{"formula": "O interstitial in the interfacial region of Al2O3 on Ga-terminated (001) GaAs", "case": "1.4 Å into the amorphous Al2O3 from interface 2, the lower cation-terminated (001) face of GaAs against Al2O3, bonded to 1 Al + 1 O at charge 0, bonded to 1 Al + 1 Ga at charge -2", "xc": "DFT (r2SCAN)", "remark": "one site in one model; one charge is only metastable; the same calculation in HSE06 missed its lab check", "ε(0/-2) − E_VBM, GaAs [eV]": -0.65}
{"formula": "missing O atom near the interface of a HfO2 film on GaAs(110)", "case": "4.2 Å into the amorphous HfO2 from interface 1, the upper (110) face of GaAs against HfO2, at a site bonded to 4 Hf", "xc": "DFT (r2SCAN)", "remark": "one site in one model; one charge is only metastable; the glass itself may hold the carrier; includes a wider rearrangement of the stack; the same calculation in HSE06 missed its lab check", "ε(0/-1) − E_VBM, GaAs [eV]": 1.09}